First-principles data

Task: estimate the HSE06 ΔSCF on r2SCAN geometries result for Zr on C's site in C (Fd-3m) (charge 0, atom: C with 4 C at 1.53 to 1.59 Å and 1 Zr at 2.58 Å, 2.6 Å from the defect) (remark: such values missed their lab check).
Answer: core-level C 1s binding-energy shift (relative to the perfect crystal) 0.58 eV

Q: What does r2SCAN ΔSCF on r2SCAN+rVV10 geometries give for a C atom (in C2H6N; bonded to 3 H and N; C-N 1.47 Å) of the adsorbed product of the step SiMe3(NMe2) → SiMe3* + NMe2* on Ru(0001), with a quarter layer of O in hcp hollows (2×2) (coverage 0.99 per nm²) (remark: not checked against measurements; the product may have lower forms)?
A: The core-level C 1s binding-energy shift (relative to C bonded to 3 H and N in gaseous SiMe3(NMe2), after adding the adsorbate-free surface's work function) is -0.80 eV, the initial-state part of the C 1s shift (relative to C bonded to 3 H and N in gaseous SiMe3(NMe2), after adding the adsorbate-free surface's work function) is 1.54 eV and the final-state (screening) part of the C 1s shift (relative to C bonded to 3 H and N in gaseous SiMe3(NMe2), after adding the adsorbate-free surface's work function) is -2.34 eV.

Q: What does HSE06 ΔSCF on r2SCAN+rVV10 geometries give for a C atom (in C2H5; bonded to 2 H and C, and to Si of the surface) of reacted GaEt3 (split into C4H10Ga (on Si) and C2H5 (on Si)) on bare Si(100) p(2×2) surface with tilted dimers (coverage 0.85 per nm²) (remark: not checked against measurements; other products may be lower)?
A: The core-level C 1s binding-energy shift (relative to C bonded to 2 H, C and Ga in gaseous GaEt3) is -0.28 eV.

Q: What does PBEsol ΔSCF on r2SCAN+rVV10 geometries give for a C atom (in C2H5S; bonded to 2 H, C and S) of the adsorbed product of the step EtSH → SEt* + H* (EtSH dissociates at a bond to H) on adsorbate-free Mo(110) (coverage 0.89 per nm²) (remark: not checked against measurements; the product may have lower forms)?
A: The core-level C 1s binding-energy shift (relative to C bonded to 2 H, C and S in gaseous EtSH, after adding the adsorbate-free surface's work function) is -1.87 eV.

Q: What does PBEsol ΔSCF on r2SCAN+rVV10 geometries give for a C atom (bonded to 2 H, C and Si) of intact adsorbed Si(nPr)Cl3 on hydroxylated monoclinic HfO2(-111), with 2.3 terminal OH and 2.3 bridging OH per nm² (coverage 0.76 per nm²) (remark: not checked against measurements; at best metastable, as a reacted form is lower)?
A: The core-level C 1s binding-energy shift (relative to C bonded to 2 H, C and Si in gaseous Si(nPr)Cl3) is -1.29 eV.

Task: estimate the PBEsol ΔSCF on r2SCAN+rVV10 geometries result for a C atom (in a molecule with no bond to the surface; bonded to O and 2 C; one of 2 alike) of intact adsorbed hexafluoroacetylacetone (enol) on amorphous SiO<sub>2</sub> surface with OH at an areal density of 4.1 nm⁻² (coverage 0.69 per nm²) (remark: not checked against measurements; one small patch, and a learned potential made the glass; the surface is metastable, as it has a lower form).
Answer: core-level C 1s binding-energy shift (relative to C bonded to O and 2 C in gaseous Hhfac, 1.31, 1.36 and 1.52 Å from its heavy neighbours) -0.63 eV

Q: What does r2SCAN ΔSCF on r2SCAN+rVV10 geometries give for a C atom (in CH3; bonded to 3 H, and to 3 Co of the surface; one of 2 alike) of reacted AlMe3 (split into CH3Al (on Co) and 2 × CH3 (on Co)) on bare Co(0001) (coverage 1.19 per nm²) (remark: not checked against measurements; other products may be lower)?
A: The core-level C 1s binding-energy shift (relative to C bonded to 3 H and Al in gaseous AlMe3, after adding the adsorbate-free surface's work function) is -0.56 eV, the initial-state part of the C 1s shift (relative to C bonded to 3 H and Al in gaseous AlMe3, after adding the adsorbate-free surface's work function) is 2.65 eV and the final-state (screening) part of the C 1s shift (relative to C bonded to 3 H and Al in gaseous AlMe3, after adding the adsorbate-free surface's work function) is -3.21 eV.

Task: estimate the RPBE ΔSCF on r2SCAN+rVV10 geometries result for a C atom (in C4H10AlO; bonded to 3 H and C; one of 2 alike) of reacted AlMe2(OiPr) (split into C4H10AlO (on Co and Si) and CH3 (on Si)) on pristine CoSi<sub>2</sub>(111) terminated by a complete Si–Co–Si triple layer (coverage 0.91 per nm²) (remark: not checked against measurements; other products may be lower; the hole is probably overscreened in this small cell).
Answer: core-level C 1s binding-energy shift (relative to C bonded to 3 H and C in gaseous AlMe2(OiPr), after adding the adsorbate-free surface's work function) 0.05 eV

Q: What does PBEsol ΔSCF on r2SCAN+rVV10 geometries give for a C atom (bonded to 3 H and N; one of 6 alike) of intact adsorbed SiH(NMe2)3 on bare α-Al2O3(0001) (coverage 0.73 per nm²) (remark: not checked against measurements)?
A: The core-level C 1s binding-energy shift (relative to C bonded to 3 H and N in gaseous SiH(NMe2)3) is 0.34 eV.

Q: What does r2SCAN ΔSCF on r2SCAN+rVV10 geometries give for a C atom (in C4H10In; bonded to 2 H, C and In; one of 2 alike) of reacted InEt3 (split into C4H10In (on O) and C2H5 (on In)) on InGaZnO<sub>4</sub> (amorphous, bare surface) (coverage 0.86 per nm²) (remark: not checked against measurements; one small patch, and a learned potential made the glass; other products may be lower)?
A: The core-level C 1s binding-energy shift (relative to C bonded to 2 H, C and In in gaseous InEt3) is 0.39 eV, the initial-state part of the C 1s shift (relative to C bonded to 2 H, C and In in gaseous InEt3) is 1.31 eV and the final-state (screening) part of the C 1s shift (relative to C bonded to 2 H, C and In in gaseous InEt3) is -0.92 eV.

Q: What does RPBE ΔSCF on r2SCAN+rVV10 geometries give for a C atom (in C2H5Zn; bonded to 2 H, C and Zn, and to Ni of the surface) of reacted ZnEt2 (split into C2H5Zn (on Ni and Si) and C2H5 (on Si)) on bare NiSi (010) substrate (Pnma axes, b < a, c) (coverage 0.44 per nm²) (remark: not checked against measurements; the thin slab distorts; the surface is metastable, as it has a lower form; other products may be lower)?
A: The core-level C 1s binding-energy shift (relative to C bonded to 2 H, C and Zn in gaseous ZnEt2, after adding the adsorbate-free surface's work function) is -1.42 eV.

Q: What does r2SCAN ΔSCF on r2SCAN+rVV10 geometries give for a C atom (in C7H14HfN3; bonded to H, 2 C and Hf; one of 5 alike) of the adsorbed product of the step N-Hf(C5H5)(NMe2)2* + N2H4 → N-Hf(C5H5)(NMe2)(NHNH2)* + HNMe2 (earlier: HfCp(NMe2)3 binds at N-H and loses NMe2 as HNMe2) on β-Si<sub>3</sub>N<sub>4</sub> (0001) facet functionalized with NH<sub>2</sub> at 6.0/nm² and NH at 6.0/nm² (coverage 0.67 per nm²) (remark: not checked against measurements; the product may have lower forms)?
A: The core-level C 1s binding-energy shift (relative to C bonded to H, 2 C and Hf in gaseous HfCp(NMe2)3) is -0.87 eV, the initial-state part of the C 1s shift (relative to C bonded to H, 2 C and Hf in gaseous HfCp(NMe2)3) is -0.14 eV and the final-state (screening) part of the C 1s shift (relative to C bonded to H, 2 C and Hf in gaseous HfCp(NMe2)3) is -0.73 eV.

Task: estimate the PBEsol ΔSCF on r2SCAN geometries result for N on C's site next to interstitial H in 4H-SiC (P63mc) (4H polytype, charge 0, on the C site with 4 Si at 1.89 Å, atom: C with 4 Si at 1.89 to 1.90 Å, 3.1 Å from the defect) (remark: such values missed their lab check).
Answer: core-level C 1s binding-energy shift (relative to the same site in the perfect crystal) 0.16 eV and core-level C 1s binding-energy shift (relative to the mean over C's sites in the perfect crystal) 0.14 eV

Q: What does r2SCAN ΔSCF on r2SCAN+rVV10 geometries give for a C atom (bonded to H and 2 C, and to 2 W of the surface; C-C 1.46 to 1.47 Å, C-surface W 2.43 to 2.45 Å; one of 2 alike) of intact adsorbed PhSH on bare W(110) (coverage 0.88 per nm²) (remark: not checked against measurements; at best metastable, as a reacted form is lower)?
A: The core-level C 1s binding-energy shift (relative to C bonded to H and 2 C in gaseous PhSH, 1.39 and 1.40 Å from its heavy neighbours, after adding the adsorbate-free surface's work function) is -0.61 eV, the initial-state part of the C 1s shift (relative to C bonded to H and 2 C in gaseous PhSH, 1.39 and 1.40 Å from its heavy neighbours, after adding the adsorbate-free surface's work function) is 2.19 eV and the final-state (screening) part of the C 1s shift (relative to C bonded to H and 2 C in gaseous PhSH, 1.39 and 1.40 Å from its heavy neighbours, after adding the adsorbate-free surface's work function) is -2.80 eV.

Task: estimate the r2SCAN ΔSCF on r2SCAN+rVV10 geometries result for a C atom (bonded to 3 H and C; one of 3 alike) of intact adsorbed tBuNH2 on bare RuAl(110) (coverage 1.00 per nm²) (remark: not checked against measurements).
Answer: core-level C 1s binding-energy shift (relative to C bonded to 3 H and C in gaseous tBuNH2, after adding the adsorbate-free surface's work function) -0.91 eV, initial-state part of the C 1s shift (relative to C bonded to 3 H and C in gaseous tBuNH2, after adding the adsorbate-free surface's work function) 1.52 eV and final-state (screening) part of the C 1s shift (relative to C bonded to 3 H and C in gaseous tBuNH2, after adding the adsorbate-free surface's work function) -2.43 eV

Q: What does RPBE ΔSCF on r2SCAN+rVV10 geometries give for a C atom (in CH3N; bonded to 3 H and N) of the adsorbed product of the step NMe2* → NMe* + CH3* (earlier: NMe2 is adsorbed alone) on adsorbate-free Ir(111) (coverage 0.98 per nm²) (remark: not checked against measurements; the product may have lower forms)?
A: The core-level C 1s binding-energy shift (relative to C bonded to 3 H and N in gaseous HNMe2, after adding the adsorbate-free surface's work function) is -0.97 eV.